OH-terminated amorphous SiO<sub>2</sub> (4.1 OH nm⁻²), HfCl4 adsorbed on a full inhibitor layer of dichlorodimethylsilane (bound by SiMe2Cl2 + H* → SiC2H6Cl* + HCl; 2.8 per nm²), 1.45 nm² cell | ωB97M-V//r2SCAN+rVV10 (remark: not checked against measurements; one patch of a glass that a learned potential made; the slab has a lower form) | molecular adsorption energy (negative if bound): -0.58 eV
amorphous Si<sub>3</sub>N<sub>4</sub> with 4.3×10¹⁴ cm⁻² NH<sub>2</sub> and 4.3×10¹⁴ cm⁻² NH, bis(ethylcyclopentadienyl)ruthenium adsorbed on a full inhibitor layer of butanoic acid (bound by nPrCOOH + NH2* → C4H7O2* + NH3; 4.3 per nm²), less one molecule per cell,, 1.16 nm² cell | ωB97M-V//r2SCAN+rVV10 (remark: not checked against measurements; one patch of a glass that a learned potential made; the slab has a lower form) | molecular adsorption energy (negative if bound): -0.93 eV